| Formula | Space group | Theory | Result |
|---|---|---|---|
| orthorhombic VC10N2H8F3 | I222 | r2SCAN+rVV10 | electron effective mass 12.00 mₑ |
| trigonal Hf3ZrAs4 | P3m1 | r²SCAN | occupied As 4p band center relative to the Fermi level -4.14 eV |
| monoclinic BaGaAlO4 | C2 | r²SCAN | n(Al 3p) per atom summed over filled states 0.7; occupied Al 3p band centre relative to the VBM -2.81 eV; n(O 2p) per atom summed over filled states 5.2; occupied O 2p band centre relative to the VBM -1.67 eV |
| orthorhombic YB3O6 | Pca21 | r²SCAN | electron effective mass 4.70 mₑ |
| Sr4TlSb3O | I4/mcm | r2SCAN+rVV10 | Fermi-level density of states g(EF) in the presence of SOC 0.08 per eV per atom |
| tetragonal Sr2Au3GaSn4 | P-4m2 | r²SCAN | ρλ product along the least favorable axis 37.8 ×10⁻¹⁶ Ω m² |
| hexagonal DyCo6Ge6 | P6/mmm | r²SCAN | n(Dy 5d) per atom summed over filled states 2.6; occupied Dy 5d band center relative to the Fermi level -3.95 eV; n(Co 3d) per atom summed over filled states 8.0; occupied Co 3d band center relative to the Fermi level -1.94 eV; n(Ge 4s) per atom summed over filled states 1.4; occupied Ge 4s band center relative to the Fermi level -9.32 eV |
| tetragonal Mg4CuAu5 | P4/mmm | r²SCAN | shear modulus 31.9 GPa; modulus of elasticity in tension 86.7 GPa; Poisson's ratio 0.36; crystallographic density Dx 11.3 g/cm^3; B 101 GPa; universal elastic anisotropy (AU) 3.7 |
| Ca6Au5Bi | Cmmm | r²SCAN | shear modulus 23.6 GPa; modulus of elasticity in tension 61.3 GPa; Poisson's ratio 0.30; crystallographic density Dx 8.04 g/cm^3; B 51.4 GPa; universal elastic anisotropy (AU) 0.09 |
| rhombohedral Nb6Cu7 | R-3m | r²SCAN | intraband plasma frequency 3.00 eV; root-mean-square Fermi velocity 2.62 ×10⁵ m/s; λ × ρ0 15.3 ×10⁻¹⁶ Ω m²; lowest plasma frequency ωp 2.91 eV; ħω_p (max) 3.05 eV; product of bulk resistivity and mean free path (ρ0λ) along the optimal axis 14.8 ×10⁻¹⁶ Ω m² |
| hexagonal Sr2Au3Al6 | P-62m | r²SCAN | avg. Bader vol. (Sr) 18.4 Å^3; avg. Bader vol. (Au) 36.8 Å^3; avg. Bader vol. (Al) 14.6 Å^3 |
| ScMgCuGa | F-43m | r²SCAN | volume-normalised absorption cross-section of a small spherical particle in water over 400–700 nm 16 μm²/μm³; volume-normalised absorption cross-section of a small spherical particle in water over 700–1350 nm 6.2 μm²/μm³ |